We ran r2SCAN on InGa2Ge3 in P-3m1 and found that its atomic volume is 23 Å³/atom.

In experiments on AgBr (Fm-3m), the formation enthalpy is -100.4 kJ/mol (298.15 K). We ran r2SCAN on wurtzite silver monobromide in P63mc and found that its formation energy per atom is -0.4 eV/atom.

We ran r2SCAN+rVV10 on Zn2MnWS6 in P1 and found that its formation energy per atom is -0.8 eV/atom.

When Li4Tl2BiSb in P63/mmc is calculated with r2SCAN+rVV10, the formation energy per atom is -0.4 eV/atom.